Formula & Space group & Case & Theory & Remark & Result \\
\hline
V2Ba2Se2OF2 & I4/mmm & -1.5% uniaxial strain along [100] & PBEsol+SOC & not the ground state & density of states within about 0.2 eV of the Fermi energy 0.628 states/eV per atom; largest local spin magnetic moment μ_spin 1.784 Bohr magnetons; maximum on-site orbital magnetic moment (absolute value) 0.006 Bohr magnetons \\
cesium potassium calcium hydride (CsKCaH4) & I4mm & - & PBEsol+D3(BJ) & - & Debye characteristic temperature from elastic data 267.7 K \\